## Pt5Sn [R32]
DFT-r2SCAN results
Pt 5d projected DOS at the Fermi level (states/eV per Pt atom): 0.71
Sn 5s projected DOS at the Fermi level (states/eV per Sn atom): 0.11
Sn 5p projected DOS at the Fermi level (states/eV per Sn atom): 0.17

## triclinic C₁₇H₁₅IO₂S [P1̄]
r²SCAN with spin–orbit coupling results
spin splitting ΔEVB: 0.00 meV
valence-band spin-splitting coefficient α: 0.00 eV Å
CB spin splitting: 0.00 meV
spin-splitting coefficient αCB: 0.00 eV Å